Co$_{4}$ZrTaSi$_{4}$ (Cmmm, No. 65), under biaxial strain of +1.6% in the (001) plane
functional: PET-MAD-S 1.6 (machine-learned potential)
cell volume per atom: 13.2 Å3/atom

Hf$_{2}$Ti$_{2}$In (Immm, No. 71)
functional: PET-OMAD-S (machine-learned potential)
cell volume per atom: 19.6 Å3/atom